DFT results

GeSi2C3 in P3m1 / r2SCAN+D3(BJ) / calculated largest spacing between adjacent energy levels near the Fermi level: 1.683 eV / calculated energy gap between occupied and unoccupied states: 1.683 eV
GaInSSe, two-dimensional structure / PBE / calculated largest spacing between adjacent energy levels near the Fermi level: 1.343 eV / calculated energy gap between occupied and unoccupied states: 1.343 eV
BiLi3S3 in R3c, #161 / HSEsol / calculated largest spacing between adjacent energy levels near the Fermi level: 3.358 eV / calculated energy gap between occupied and unoccupied states: 3.358 eV
SnSi5C6 in Cm, #8 / GFN1-xTB (tight binding) / calculated largest spacing between adjacent energy levels near the Fermi level: 2.634 eV / calculated energy gap between occupied and unoccupied states: 2.634 eV
Sc5Al3N8 in C2/m / HSE06 / calculated largest spacing between adjacent energy levels near the Fermi level: 1.581 eV / calculated energy gap between occupied and unoccupied states: 1.581 eV
TaK3O8 in I-42m, #121, Nb on the Ta site, sublattice concentration 1/4 / optB88-vdW / calculated largest spacing between adjacent energy levels near the Fermi level: 2.919 eV / calculated energy gap between occupied and unoccupied states: 2.919 eV
MoW3S4Se4 in Cm, #8 / r2SCAN+rVV10 / calculated largest spacing between adjacent energy levels near the Fermi level: 0.874 eV / calculated energy gap between occupied and unoccupied states: 0.874 eV
yttrium monoaluminate in R-3c, #167 / HSE06 / calculated largest spacing between adjacent energy levels near the Fermi level: 6.764 eV / calculated energy gap between occupied and unoccupied states: 6.764 eV